First-principles data

* NiSi(111) slab with one Ti atom substituted at the Si site 2.5 Å below its Ni/Si-terminated surface, axes chosen so that b < a < c: RPBE on rescaled rev-vdW-DF2 geometries (remark: the same calculation in rev-vdW-DF2 missed its lab check on pure metals) substitution energy of Ti for Si relative to bulk Ti and bulk Si 0.23 eV, segregation energy E_seg with respect to the same type of site at a depth of 4.9 Å (negative if this site is favoured) -0.27 eV
* substitutional Zn impurity at a lattice site 3.7 Å beneath the (100) surface of Rh: r²SCAN+rVV10 on rescaled rev-vdW-DF2 geometries (remark: the same calculation in rev-vdW-DF2 missed its lab check on pure metals) substitution energy of Zn for Rh relative to bulk Zn and bulk Rh -0.43 eV
* substitutional Pt on one Si site 4.4 Å below the Si-terminated (112) surface of tetragonal MoSi2: RPBE on rescaled rev-vdW-DF2 geometries (remark: the same calculation in rev-vdW-DF2 missed its lab check on pure metals) substitution energy of Pt for Si relative to bulk Pt and bulk Si 2.11 eV
* Ag in place of one Mo atom 2.1 Å below the Mo(110) surface: BEEF-vdW on rescaled rev-vdW-DF2 geometries (remark: the same calculation in rev-vdW-DF2 missed its lab check on pure metals) substitution energy of Ag for Mo relative to bulk Ag and bulk Mo 2.09 eV, segregation energy E_seg with respect to the same type of site at a depth of 4.4 Å (negative if this site is favoured) 0.09 eV
* substitutional P on one Si site 0.4 Å below the Si-terminated TaSi2(10-12) surface: r²SCAN+rVV10 on rescaled rev-vdW-DF2 geometries (remark: the same calculation in rev-vdW-DF2 missed its lab check on pure metals) formation energy of substitutional P at the Si site relative to PH3(g) − 3/2 H2(g) and Si(s) -1.02 eV, segregation energy E_seg with respect to the same type of site at a depth of 4.2 Å (negative if this site is favoured) -0.77 eV
* C in place of one Si atom 3.1 Å below the Si-terminated C54-TiSi2(111) surface, axes a < b < c, C relaxes off the site: BEEF-vdW on rescaled rev-vdW-DF2 geometries (remark: the same calculation in rev-vdW-DF2 missed its lab check on pure metals; the clean surface is partly reconstructed) reaction energy for C substitution on the Si site, consuming CH4(g) and producing 2 H2(g) and Si(s) 3.76 eV, segregation energy E_seg with respect to the same type of site at a depth of 4.4 Å (negative if this site is favoured) -0.24 eV